Calculated properties

tetragonal Mg5PdSn in P4/mmm
functional: PET-MAD-S 1.6 (machine-learned potential)
mean atomic volume: 21.1 Å³/atom

tetragonal GaAl4P2As3 in I-4m2
functional: r2SCAN+rVV10
computed minimum vertical band gap: 1.835 eV

KGeSb in P3m1
functional: GGA-PBEsol
mean atomic volume: 30.9 Å³/atom

tetragonal BaCaAg2Te2F2 in P4mm, at 2 GPa
functional: WC
computed band-gap energy: 1.16 eV

LuIrSi3 in I4mm
functional: r2SCAN meta-GGA
ΔHf: -0.74 eV atom⁻¹

rhombohedral Sn3Si4 in R-3m
functional: r2SCAN meta-GGA
remark: without LO-TO splitting
maximum zone-center phonon frequency (no LO-TO splitting): 456 cm-1

Ag3NbSe2Te2 in Cmm2
functional: r2SCAN meta-GGA
lowest zone-center optical phonon frequency (negative if imaginary): 36.72 cm-1
mean high-frequency relative permittivity: 6.088
zero-frequency electronic refractive index (directional average): 2.467

TiW2NbC2 in Pm
functional: r2SCAN meta-GGA
mean atomic volume: 12.9 Å³/atom

rhombohedral MnCo2Zn4 in R-3m, cell parameters taken from MnCo2Al4
functional: MACE-MPA-0 (machine-learned potential)
remark: doubtful: the cells may differ in a second way, such as a distortion that only some of them made, so their differences needn't come from the stated change; without LO-TO splitting
maximum zone-center phonon frequency (no LO-TO splitting): 242 cm-1

cubic Ca2CuSi in Fm-3m, cell parameters taken from Ca2AgSi
functional: r2SCAN+SOC
density of states within about 0.2 eV of the Fermi energy: 0.429 states/eV per atom
avg. Fermi velocity vF: 5.322 10⁵ m/s

tetragonal InY2AlN4 in I-4
functional: evGW@r2SCAN
computed minimum vertical band gap: 3.069 eV

tetragonal YZrTaO6 in P42nm
functional: r2SCAN meta-GGA
total (electronic + ionic) dielectric constant: 32.9